First-principles data

Calculations on hexagonal germanium oxide(10-11) (film 6.9 angstroms in thickness) with EV93 yield a valence band maximum below the vacuum level of 7.19 eV.
With r2SCAN+SOC, we obtain for tetragonal ordered Sn0.8Ge0.2Te(110) (space group I4, tetragonal) (film 13.9 angstroms in thickness) a valence band maximum below the vacuum level of 4.51 eV.